{"formula": "Zr₂TiRuN₄", "sg": "P2₁/m", "xc": "optB88-vdW", "density of electronic states g(E) within roughly 0.4 eV on either side of the Fermi level [states/eV per atom]": 0.276}
{"formula": "Nb₂AuC", "sg": "R3̄m", "case": "Cd-on-Au substitution, 1 in every 7 substituted", "xc": "DFT-r2SCAN", "density of electronic states g(E) within roughly 0.4 eV on either side of the Fermi level [states/eV per atom]": 0.514}
{"formula": "Sr₅Ge₃", "sg": "I4/mcm", "xc": "rVV10", "density of electronic states g(E) within roughly 0.4 eV on either side of the Fermi level [states/eV per atom]": 0.563}
{"formula": "Mg2NiCu3", "sg": "R-3m", "xc": "rSCAN", "density of electronic states g(E) within roughly 0.4 eV on either side of the Fermi level [states/eV per atom]": 0.379}
{"formula": "HfZr₄N₄", "sg": "I4/m", "case": "Bi-on-Hf substitution, 1 in every 4 substituted", "xc": "GAM", "density of electronic states g(E) within roughly 0.4 eV on either side of the Fermi level [states/eV per atom]": 0.381}
{"formula": "Ba3Ca", "sg": "Fm-3m", "case": "neutral Ca interstitial, 32-atom cell", "xc": "DFT-r2SCAN", "density of electronic states g(E) within roughly 0.4 eV on either side of the Fermi level [states/eV per atom]": 1.420}
{"formula": "Sc₅GeS₅", "sg": "C2/m", "xc": "HSE12s", "density of electronic states g(E) within roughly 0.4 eV on either side of the Fermi level [states/eV per atom]": 0.184}
{"formula": "Ta₃Ir₅", "sg": "Cmmm", "case": "neutral vacant Ta site (next to 10 Ir and 2 Ta), 32 atoms/cell", "xc": "DFT-r2SCAN", "density of electronic states g(E) within roughly 0.4 eV on either side of the Fermi level [states/eV per atom]": 0.573}
{"formula": "Ti₂GaN", "sg": "P6₃/mmc", "case": "Pb-on-Ti substitution, dopant: Pb, 6.25%", "xc": "optB88-vdW", "density of electronic states g(E) within roughly 0.4 eV on either side of the Fermi level [states/eV per atom]": 0.463}
{"formula": "YPt₂Si", "sg": "Pnma", "case": "Ge-on-Si substitution, 1 in every 8 substituted", "xc": "DFT-r2SCAN", "density of electronic states g(E) within roughly 0.4 eV on either side of the Fermi level [states/eV per atom]": 0.349}
{"formula": "NbTi₅O₁₂", "sg": "C2/m", "case": "neutral vacant O site (site 4 of 5), 36 atoms/cell", "xc": "r2SCAN+D3(BJ)", "density of electronic states g(E) within roughly 0.4 eV on either side of the Fermi level [states/eV per atom]": 0.486}
{"formula": "Ti₂InN", "sg": "P6₃/mmc", "case": "Ta-on-Ti substitution, 1 in every 16 substituted", "xc": "DFT-HSE06", "remark": "doubtful: the cell isn't fully relaxed", "density of electronic states g(E) within roughly 0.4 eV on either side of the Fermi level [states/eV per atom]": 0.341}
{"formula": "Ca₂CoC₂N₂", "sg": "C2/c", "case": "Cu-on-Co substitution, 1 in every 4 substituted", "xc": "DFT-r2SCAN", "density of electronic states g(E) within roughly 0.4 eV on either side of the Fermi level [states/eV per atom]": 0.210}
{"formula": "Y₄PtIn₃", "sg": "P4/mmm", "case": "Ag-on-Pt substitution, 1 in every 4 substituted", "xc": "r2SCAN+SOC", "density of electronic states g(E) within roughly 0.4 eV on either side of the Fermi level [states/eV per atom]": 0.550}
{"formula": "Ca₂Zn₄InGa₃", "sg": "P4̄m2", "xc": "DFT-HSE06", "density of electronic states g(E) within roughly 0.4 eV on either side of the Fermi level [states/eV per atom]": 0.284}
{"formula": "ZrFeH", "sg": "Pmma", "xc": "AM05", "density of electronic states g(E) within roughly 0.4 eV on either side of the Fermi level [states/eV per atom]": 0.619, "spin polarization around the Fermi energy [%]": 9.57, "highest spin magnetic moment among all atomic sites [Bohr magnetons]": 1.247}